Calculated properties

Calculations on a neutral Pd vacancy (site 2 of 7) in Pd13In3 [Amm2] (32-atom cell) with hybrid DFT (HSE06) yield an electronic DOS in a window of about ±0.4 eV centered on the Fermi energy of 0.460 states/eV per atom.